At the r²SCAN+rVV10 level, PbInNpCl6 (P-31c, #163) shows a Np local moment of 3.69 μB.
According to r²SCAN+rVV10, Ca2Sc2Bi2S (I4/mmm, #139) has a Ca local moment of 0.04 μB and a Sc local moment of 0.23 μB.